rev-vdW-DF2 gives the elementary step PtO(acac)* → O* + Pt(acac)* over Pt(111) (acac: acetylacetonate) a Pt-O distance in the transition state (breaking bond) of 2.38 Å, a magnitude of the transition state's imaginary frequency (rigid slab) of 242 cm-1, a net Bader charge on the adsorbate in the transition state of -0.40 e and a zero-point correction to the forward barrier of -0.01 eV.